Relaxed structures from a DFT study of these cases:
- the reaction Ba* + pyridine(g) → Ba(py)* (py = pyridine) at a top Ba atom (originally bonded to 7 F) on BaF2(111)
- the reaction Ba(py)* + 2 F* → Ba vacancy + BaF2(py)(g) (py = pyridine) at a top Ba atom (originally bonded to 7 F) on BaF2(111)
- the reaction Ba* + 2 F* → Ba vacancy + BaF2(g) at a top Ba atom (originally bonded to 7 F) on BaF2(111)
- the reaction Ba* + 2 F* + pyridine(g) → Ba vacancy + BaF2(py)(g) (py = pyridine) at a top Ba atom (originally bonded to 7 F) on BaF2(111)
- the etch reaction BaF2(s) + pyridine(g) → BaF2(py)(g) (py = pyridine) of bulk BaF2 (Fm-3m)
- a top Ba atom (originally bonded to 7 F) carrying 1 py (py = pyridine) on BaF2(111)

They can include metastable forms and reference structures, such as a clean host or a free molecule. Learned potentials proposed many of the starting structures, and made any amorphous part.

A slab (Ba27C5F54H5N), relaxed in r2SCAN+rVV10 with the first 18 atoms held:
92
Lattice="13.0726 0 0 6.5363 11.3212 0 0 0 27.5" pbc="T T F"
F 0 -0.001 6
F 4.357 -0.001 6
F 8.715 -0.001 6
F 2.179 3.773 6
F 6.536 3.773 6.001
F 10.894 3.773 6.001
F 4.357 7.547 6.001
F 8.715 7.547 6.001
F 13.072 7.547 6
Ba 4.357 2.515 6.801
Ba 8.715 2.515 6.802
Ba 13.072 2.515 6.801
Ba 6.536 6.289 6.801
Ba 10.893 6.289 6.801
Ba 15.251 6.289 6.801
Ba 8.715 10.063 6.801
Ba 13.072 10.063 6.801
Ba 17.43 10.063 6.801
F 2.179 1.257 7.705
F 6.534 1.256 7.697
F 10.894 1.258 7.704
F 4.357 5.033 7.714
F 8.715 5.031 7.704
F 13.073 5.031 7.709
F 6.535 8.804 7.711
F 10.893 8.805 7.705
F 15.253 8.804 7.714
F 4.352 2.52 9.436
F 8.713 2.514 9.433
F 13.073 2.517 9.435
F 6.536 6.29 9.439
F 10.895 6.289 9.435
F 15.252 6.29 9.44
F 8.713 10.062 9.438
F 13.075 10.056 9.437
F 17.431 10.062 9.439
Ba 2.178 1.26 10.344
Ba 6.528 1.253 10.325
Ba 10.895 1.258 10.342
Ba 8.716 5.031 10.342
Ba 13.074 5.032 10.349
Ba 10.895 8.803 10.344
Ba 4.355 5.046 10.364
Ba 6.529 8.801 10.358
Ba 15.262 8.796 10.363
F 8.709 0.002 11.239
F 6.535 3.767 11.239
F 0 0.001 11.257
F 10.898 3.776 11.254
F 15.249 3.775 11.266
F 8.716 7.547 11.257
F 13.073 7.544 11.266
F 4.365 7.551 11.297
F 10.886 11.316 11.252
F 6.512 1.243 12.961
F 2.174 1.264 12.989
F 10.892 1.278 12.978
F 4.348 5.033 13.008
F 8.732 5.02 12.977
F 13.07 5.03 12.998
F 6.543 8.809 13.005
F 10.897 8.798 12.989
F 15.248 8.796 13.008
Ba 0.004 0.003 13.884
Ba 8.685 0.01 13.858
Ba 6.53 3.743 13.858
Ba 10.893 3.773 13.891
Ba 15.253 3.78 13.901
Ba 8.72 7.548 13.883
Ba 13.079 7.545 13.901
Ba 10.882 11.314 13.886
Ba 4.389 7.566 13.997
F 6.571 6.201 14.631
F 17.371 10.136 14.631
F 4.353 2.502 14.71
F 8.709 2.512 14.705
F 13.071 2.51 14.731
F 10.888 6.29 14.731
F 15.246 6.286 14.733
F 8.718 10.065 14.701
F 13.059 10.066 14.709
N 6.031 8.513 16.63
H 7.122 6.78 16.693
H 18.139 10.32 16.699
C 7.084 7.804 17.051
C 5.937 9.778 17.054
C 8.083 8.325 17.864
C 6.886 10.386 17.867
H 0.224 0.098 18.167
H 8.918 7.703 18.16
C 7.987 9.647 18.272
H 8.753 10.09 18.897

A slab (Ba27C5F54H5N), relaxed in r2SCAN+rVV10 with the first 18 atoms held:
92
Lattice="13.0726 0 0 6.5363 11.3212 0 0 0 27.5" pbc="T T F"
F 0 -0.001 6
F 4.357 -0.001 6
F 8.715 -0.001 6
F 2.179 3.773 6
F 6.536 3.773 6.001
F 10.894 3.773 6.001
F 4.357 7.547 6.001
F 8.715 7.547 6.001
F 13.072 7.547 6
Ba 4.357 2.515 6.801
Ba 8.715 2.515 6.802
Ba 13.072 2.515 6.801
Ba 6.536 6.289 6.801
Ba 10.893 6.289 6.801
Ba 15.251 6.289 6.801
Ba 8.715 10.063 6.801
Ba 13.072 10.063 6.801
Ba 17.43 10.063 6.801
F 2.178 1.257 7.708
F 6.535 1.256 7.703
F 10.894 1.258 7.705
F 4.357 5.031 7.708
F 8.716 5.031 7.705
F 13.071 5.03 7.707
F 6.536 8.805 7.709
F 10.893 8.805 7.708
F 15.251 8.804 7.709
F 4.354 2.515 9.437
F 8.714 2.514 9.435
F 13.073 2.515 9.437
F 6.54 6.288 9.436
F 10.894 6.29 9.437
F 15.247 6.287 9.435
F 8.715 10.062 9.438
F 13.071 10.06 9.436
F 17.431 10.066 9.435
Ba 2.177 1.256 10.35
Ba 6.531 1.254 10.337
Ba 10.895 1.258 10.344
Ba 8.716 5.031 10.344
Ba 13.072 5.031 10.348
Ba 10.892 8.803 10.35
Ba 4.356 5.037 10.351
Ba 6.533 8.803 10.353
Ba 15.256 8.8 10.352
F 8.712 0.002 11.249
F 6.536 3.77 11.249
F 4.36 7.548 11.239
F 2.178 3.772 11.262
F 10.894 3.773 11.257
F 8.714 7.545 11.265
F 13.072 7.546 11.263
F 10.891 11.318 11.261
F 19.607 11.32 11.266
F 2.177 1.255 12.995
F 6.524 1.251 12.979
F 10.891 1.265 12.984
F 4.361 5.026 12.996
F 8.72 5.026 12.984
F 13.067 5.028 12.989
F 6.538 8.804 13.003
F 10.893 8.804 12.996
F 15.249 8.81 12.997
Ba 8.704 0.007 13.873
Ba 2.179 3.775 13.895
Ba 6.536 3.762 13.875
Ba 10.894 3.774 13.892
Ba 8.712 7.542 13.9
Ba 13.076 7.545 13.897
Ba 4.367 7.551 13.936
Ba 10.889 11.317 13.896
Ba 19.603 11.319 13.901
F 4.36 2.512 14.719
F 8.711 2.515 14.71
F 13.07 2.515 14.709
F 6.572 6.237 14.725
F 10.893 6.287 14.71
F 15.228 6.275 14.701
F 8.714 10.062 14.707
F 13.073 10.067 14.722
F 17.4 10.118 14.715
N 4.508 7.642 16.839
H 16.483 9.372 16.876
H 5.583 5.902 16.965
C 4.914 6.562 17.51
C 16.768 8.5 17.458
C 4.522 6.292 18.814
C 16.321 8.314 18.759
H 15.659 9.038 19.216
H 4.878 5.401 19.315
C 16.742 7.185 19.449
H 16.41 7.003 20.464

A molecule (BaC5F2H5N), relaxed in r2SCAN+rVV10:
14
BaC5F2H5N
Ba -0.805 -3.251 -0.964
F -2.914 -3.311 -1.69
F -0.39 -3.337 1.261
N -0.015 -0.522 -0.482
C 0.284 -0.39 0.82
C 0.631 0.83 1.385
C 0.67 1.958 0.579
C 0.357 1.828 -0.768
C 0.022 0.573 -1.25
H 0.225 -1.305 1.406
H 0.862 0.885 2.441
H 0.936 2.923 0.992
H 0.37 2.681 -1.434
H -0.234 0.437 -2.296
